| Formula | Space group | Functional | Remark | Density of states N(E) averaged over approximately EF ± 0.2 eV [states/eV per atom] |
|---|---|---|---|---|
| TiAu₅ | P-62m | PBEsol | doubtful: the average over energy may be far from the value at the Fermi level itself, and can even change the other way | 0.638 |